PBEsol on HSE06 geometries gives tin-site ruthenium (Ru_Sn) in cassiterite (SnO2) (charge +1, spin 3/2, about D2h symmetry, nucleus: O with 3 Sn at 2.05 to 2.07 Å, 3.62 Å from the atom with the most spin, mean of 4 alike) a ¹⁷O isotropic hyperfine coupling constant of -0.23 MHz, an electron–nuclear dipolar coupling constant T for ¹⁷O (A∥ = A_iso + 2T) of -0.30 MHz, a ¹⁷O quadrupole coupling constant of 6.63 MHz and a Voronoi spin population of the atom of 0.004 electrons.
rev-vdW-DF2 with HSE06 band edges gives magnesium-site manganese (Mn_Mg) in tetragonal ordered Mg0.5Zn0.5Se [P-4m2, No. 115] (ordered alloy, elemental reference states for all atomic chemical potentials) (remark: not checked against measurements) an E_form (EF at midgap) of 1.65 eV and a stable charge state q at midgap EF of 0.00 e.
HSE06 on r²SCAN geometries predicts that a Ga atom (bonded to 5 O; to 6 O without the defect; 2.77 Å from the defect) at interstitial H (charge +1; as a hydroxyl; nearest metals Ga at 2.4 Å, Ga at 2.8 Å, Ga at 2.8 Å, Zn at 2.8 Å and Ga at 2.9 Å) in amorphous indium gallium zinc oxide with an atomic ratio of In:Ga:Zn = 1:2:1 (remark: such values missed their lab check; a learned potential made the glass; includes a lasting rearrangement of the glass) has a ⁷¹Ga quadrupole coupling constant (C_Q) of 16.0 MHz.
DFT (r2SCAN) gives hydrogen diffusing interstitially in hexagonal Ti3SiC2 [P63/mmc, No. 194] ((001) in-plane diffusion, highest-lying saddle configuration, hydrogen neighboured by 2 Si and 1 Ti) a net Bader charge of hydrogen of -0.61 e and a Bader atomic volume of hydrogen of 5.3 Å³.
RPBE//rev-vdW-DF2 predicts that the reaction CoCp2* → Co(cyclo[CCHCHCHCH])(Cp)* + H* on Co/Si-terminated CoSi(100) precovered with 6.4 Cl per nm² (cell cross-section 1.56 nm^2) (remark: includes a transfer of charge that depends on the cell, and is probably overstated) has a transition-state energy relative to the adsorbed reactant of 1.70 eV.
DFT (r2SCAN) gives Hf at the Σ13 (510)[001] STGB in bcc Mo (Mo substitutional site, 3.0 Å off the boundary plane, 1 solute/0.76 nm²) (remark: this method missed its lab check) an E_seg vs. substitutional solute in bulk Mo (E_seg < 0: segregation favored) of 0.28 eV.
HSE06 ΔSCF on r²SCAN geometries gives silicon-site germanium next to silicon-site hafnium (Ge_Si–Hf_Si) in beta-Si3N4 (charge -2, atom: Ge with 3 N at 1.93 to 2.06 Å, part of the defect) (remark: such values missed their lab check) a Ge 2p core-level binding energy shift relative to substitutional Ge on the Si site in charge state 0 of -2.46 eV.
HISS gives oxygen-site carbon next to hafnium-site tin (C_O–Sn_Hf) in monoclinic HfO2 (4-coordinate O site, mean O–Hf bond length 2.20 Å, spin-only moments 2 μB (charge 0) and 1 μB (charge -1), charge 0 in a higher-lying local minimum) (remark: one charge is never the lowest (negative U); the host also self-traps holes; such barriers missed their lab check, and real ones can be far lower) a classical hole trapping barrier from configuration-coordinate potential energy curves, defect charge -1 before capture of 1.30 eV and a Marcus barrier for valence-band hole capture by the -1 charge state of 1.14 eV.
HSE06 on r²SCAN+rVV10 geometries gives rock-salt AlN co-doped with 8.33 at.% Ga and 8.33 at.% Lu (cation basis) (fully relaxed, single Al40Ga4Lu4N48 SQS) (remark: the same calculation in r2SCAN+rVV10 missed its lab check) a ΔE vs. wurtzite (B4) of 358.5 meV per formula unit.
ωB97M-V/C-PCM//B3LYP-D4 gives the aqueous cleavage of the Ge-O bond of Ge(OH)3-OSiH3 (a cluster model of SiGe's oxide) by H3PO4 (no further explicit waters, etchant at 1 mol/L, an alternative to the lowest path found, associative path) (remark: this method missed its lab check) a Gibbs free energy barrier at 25 °C (largest rise from the reactants or any preceding minimum) of 41.0 kJ/mol.
r²SCAN+rVV10 predicts that MoF6 adsorbed on the clean MgO(100) surface (0.71 intact molecules per nm²) (remark: a bond of the surface opens) has a surface distortion energy of 1.24 eV, an adsorbate strain energy (distortion/interaction analysis) of 2.20 eV, an adsorbate-slab interaction energy, excluding deformation energies of -5.83 eV and a nonlocal correlation contribution to the adsorption energy (dispersion) of -0.36 eV.
r²SCAN+rVV10 predicts that the reaction O-Ga(NMe2)2* + NH3 → O-Ga(NH2)(NMe2)* + HNMe2 (co-reactant's ligand exchange; following O-H* + Ga(NMe2)3 → O-Ga(NMe2)2* + HNMe2; the grafted Ga is bonded to one O and one OH of the surface) on α-cristobalite SiO2(101) slab with 4.9 single Si–OH groups per square nanometer of surface (slab area 1.63 nm² per cell) has an E_HOMO (slab, vs. vacuum, before reaction) of -5.57 eV, an energy of the slab's lowest unoccupied state relative to the vacuum level before reaction of -1.13 eV, an energy of the slab's highest occupied state with respect to vacuum after reaction and desorption of any gaseous byproduct of -5.50 eV and a slab LUMO energy relative to vacuum after the reaction step (any gaseous product removed) of -1.42 eV.
DFT (r2SCAN) gives a free-standing 0.47 nm diameter [100] nanowire of orthorhombic HfSi2 (hafnium silicide) [Cmcm, No. 63] (HfSi3 per period, 4 atoms in total) a proportion of bulk bonds up to 3.23 Å long missing from the unrelaxed as-cut structure of 53 % and a proportion of under-coordinated atoms in the unrelaxed, as-cut geometry of 100 %.
r²SCAN+rVV10//rev-vdW-DF2 gives *CHCHCHCHCHC → *CCHCHCHCHC + *H on the Al/Ru-terminated RuAl(110) facet (remark: the same calculation in rev-vdW-DF2 missed its lab check; the slab's lower magnetic state isn't used) a transition-state energy relative to the adsorbed reactant of 0.38 eV.
transition-state theory with Eckart tunneling on ωB97M-V//ωB97X-D3(BJ) gives gas-phase Ru(p-cymene)(chd) + CH3 ⟶ Ru(cyclo[C(CH(CH3)2)CHCHC(CH2)CHCH])(chd) + CH4 (chd: 1,3-cyclohexadiene, cymene: p-cymene) (remark: not checked against measurements) a base-10 logarithm of the high-pressure-limit probability of reaction per collision at 100 °C of -10.0, a base-10 logarithm of the high-pressure-limit probability of reaction per collision at 200 °C of -9.1, a base-10 logarithm of the high-pressure-limit probability of reaction per collision at 300 °C of -8.4 and a base-10 logarithm of the high-pressure-limit probability of reaction per collision at 400 °C of -7.8.
transition-state theory on r²SCAN+rVV10 gives the etch step SF4(g) → 2 F (each on 1 In) + SF2 (on 1 As) (SF4 breaking its S-F bond) on adsorbate-free InAs(110) (1.57 nm^2 surface supercell) (remark: not checked against measurements; the saddle may be that of another motion) a log10(k [s⁻¹]) from the initial minimum at 25 °C of 10.9, a log10(k [s⁻¹]) from the initial minimum at 250 °C of 11.5 and a log10(k [s⁻¹]) from the initial minimum at 600 °C of 11.8.
scalar-relativistic r²SCAN predicts that an isolated pair of neutral La and Pb atoms (lowest electronic state found, spin-unrestricted) has a ⟨S²⟩ at 0.9 Å of 8.76, a ⟨S²⟩ at 1 Å of 1.29, a ⟨S²⟩ at 1.1 Å of 0.75, a ⟨S²⟩ at 1.2 Å of 0.75, a ⟨S²⟩ at 1.3 Å of 0.76 and a ⟨S²⟩ at 1.4 Å of 0.76.
RPBE gives an isolated Pd adatom at the A-type step (square microfacet) of Os(0001) (remark: the same calculation in r2SCAN+rVV10 missed its lab check on barriers) an upper-terrace diffusion barrier (hopping) of 0.199 eV, a diffusion barrier for hopping along the lower step edge of 0.618 eV, an Ea for step descent by hopping (initial state at the upper step edge) of 0.435 eV and a Schwoebel barrier for hopping over the step edge (descent saddle less terrace saddle) of -0.011 eV.
rev-vdW-DF2 gives MgCl2 stacked parallel on HfS2 at the halfway registry between AbC AbC and AbC BcA (registry given bottom first, anions in caps, strained to a shared lattice constant a) (remark: not checked against measurements) a total energy referenced to the AbC AbC stacking order of 14.85 meV per unit cell, a vertical separation between the closest atomic planes of neighboring layers of 3.177 Å and a potential step (top vacuum minus bottom vacuum) of 89.1 mV.
r²SCAN molecular dynamics predicts that one impact of a neutral 15 eV Ar atom on free monolayer of h-BN (incident along the normal, aimed at a point 0.1 Å from the highest B atom, on a line that passes 0.10 Å from B at the top and 1.38 Å from N at the top, slab at 0 K, depths below the host's highest atom, negative above it) (remark: one trajectory, not a mean) has a total kinetic energy of the slab atoms after 91.5 fs of 8.34 eV, a total kinetic energy of the slab atoms after 121.1 fs of 7.77 eV and a total kinetic energy of the slab atoms after 163 fs of 6.40 eV.
LAK with a full core hole on r²SCAN geometries gives an O atom (of a hydroxyl; neighbours In at 2.16 Å (which has 6 O), In at 2.20 Å (6 O), In at 2.36 Å (6 O); H at 0.975 Å; 0.98 Å from the defect) at interstitial H (charge +1; as a hydroxyl; nearest metals In at 2.5 Å, Zn at 2.6 Å, In at 2.6 Å, Zn at 2.7 Å and Zn at 2.8 Å) in amorphous indium gallium zinc oxide with an atomic ratio of In:Ga:Zn = 2:1:3 (remark: such values missed their lab check; a learned potential made the glass) a shift in the O K-edge absorption threshold with respect to the same atom without the defect of 2.23 eV and a shift in the center of gravity of the O K-edge absorption relative to the same atom without the defect of 1.27 eV.
DFT (r2SCAN) gives GaAs (F-43m) at a substitutional Zr doping level of 3.4×10²⁰ cm⁻³ (Ga-site dopant fraction x = 1.56%) (neutral dopants in a periodic supercell, undoped r2SCAN lattice parameters, without SOC) (remark: the same calculation in HSE06 missed its lab check; dopant states pin the Fermi level, so the carrier count is an estimate) a height of the Fermi level above the valence band top of 1.170 eV and a doping-induced increase in optical bandgap of 0.256 eV.
r²SCAN-D4//ωB97X-D3(BJ) predicts that the gas-phase adduct of Hf(CH3O)2(OH)2 with H2O preceding protonolysis to Hf(CH3O)(OH)3 and CH3OH (singlet state) (remark: not checked against measurements) has an enthalpy relative to the separated reactants at 298 K of -54.8 kJ/mol.
a mean-field microkinetic model on rev-vdW-DF2 (worse than guessing on published processes) predicts that thermal ALD of TiN on N/Ti-terminated TiN(100) from Ti(N(CH3)2)3Cp, then NH3, then H2 (doses: 10 Pa for 2 s then 100 Pa for 10 s then 100 Pa for 10 s, with 5 s purges) (remark: this model missed its lab check; the model lacks some of a nitride's states, so a lack of growth may be false; growth from the precursor alone may be false; the model has no sink for the precursor's carbon, so any that stays limits growth; unlimited, CVD-like growth from an endless supply of gas, with solid TiC favoured) has a net growth per cycle (GPC) of N at 400 °C of 0.31 atoms/nm² and a net growth per cycle (GPC) of Ti at 400 °C of 0.31 atoms/nm².